Calculated properties

| Compound | Space group | Method | Remark | Energy of mixing from LiIn5S4Se4 and LiAl5S4Se4 in the P-42m structure [meV/atom] |
|---|---|---|---|---|
| LiAl4InS4Se4 | P-42m | MS2 | doubtful: it includes the strain energy of another functional's geometry | -9.031 |